At the B3LYP level, orthorhombic GeSe (on the r2SCAN+rVV10 structure) (remark: it relaxed far from the starting structure) shows a theoretical E$_g$ of 1.88 eV. As measured, it has a band gap of 1.16 eV (orthorhombic).